DFT results

HSE06@PBE gives As2Se3 (C2/m, #12) (+2% biaxial strain in the (100) plane, other dimensions held) a calculated electronic band gap of 0.9 eV. Measurements on unstrained As2Se3 (amorphous) find an optical gap of 1.76 eV (298 K, Tauc gap).